Computed values

V2Fe intermetallic [P-3m1, no. 164] (on the lattice of V2Ru) was studied in DFT (r2SCAN) (remark: doubtful), where its density of states within about 0.2 eV of the Fermi level equals 1.161 states/eV per atom, its mean Fermi velocity equals 2.507 10⁵ m/s, its spin polarisation near the Fermi level equals 55.64 % and its largest spin moment on one atom equals 2.340 μB.

Within hybrid DFT (HSE06), PbZnSSe [P2/m] is found to have a density of states within about 0.2 eV of the Fermi level of 0.128 states/eV per atom.